We ran r²SCAN+D3(BJ) on a neutral Ga self-interstitial (Gaᵢ) in GaAl₄P₄As (space group Cm, No. 8) (30-atom supercell, elemental reference states) (remark: doubtful: it includes the strain energy of another functional's geometry) and found that its ΔEf is 3.75 eV.
We ran HSE06 on a thin film exposing the (001) face of Sc₂GaSn₃ (roughly 8 angstroms thick, using the ordered phase's crystallographic axes, outermost tin atoms replaced by aluminum) and found that its work function is 3.59 eV.
When Ta₄Mo₃Ir (space group Pmmm, No. 47) is calculated with HSE06, the ΔHf is -0.41 eV atom⁻¹.
When Ce2GeBr2 (space group P-3m1) is calculated with rev-vdW-DF2, the spin polarization near the Fermi level is 75.53 % and the largest local magnetic moment (spin contribution) is 0.821 Bohr magnetons.
When Sc₃GaAl₂N₆ (space group P3m1, No. 156) is calculated with PBE0, the computed largest spacing between adjacent energy levels near the Fermi level is 4.765 eV and the computed HOMO-LUMO gap is 4.765 eV.
When a neutral O vacancy defect (Vac(O)) in Y₉In₃O₂ (space group P3̄m1, No. 164) (28-atom supercell) is calculated with mBEEF, the DOS within ~0.4 eV of EF is 0.882 states/eV per atom.
When W₅Ir₄Ni (space group P4/mmm, No. 123) is calculated with PET-OMat-S (machine-learned potential), the volume per atom is 14.8 Å3/atom.
When Ga at the Ge position (Ga(Ge)) in Hf₃Zr₂Ge₃ (space group P6₃/mcm, No. 193) (1-in-12 replacement) is calculated with r²SCAN+SOC (remark: doubtful: it includes the strain energy of another functional's geometry), the substitution energy is 0.50 eV.
When SrAg₂GeS₄ (space group Pmn2₁, No. 31) is calculated with r2SCAN, the me* is 0.23 m_0.
When Cd at the Zn position (Cd(Zn)) in Cu₆Zn (space group R3̄, No. 148) (1-in-4 replacement) is calculated with HSE06, the substitution energy is 0.52 eV.
We ran PBEsol+DMFT on neutral Fe on the Ni site (Fe(Ni)) (next to 4 Ni, 4 Pd and 4 Pt) in FePtPd₂Ni₄ (space group Pmmm, No. 47) (32-atom supercell) and found that its largest screened d-shell local moment in the paramagnetic phase is 2.729 Bohr magnetons and its largest instantaneous d-electron local moment is 2.892 Bohr magnetons.
We ran PET-MAD-S 1.6 (machine-learned potential) on MoPd5 (space group Cmmm) and found that its volume per atom is 14.9 Å3/atom.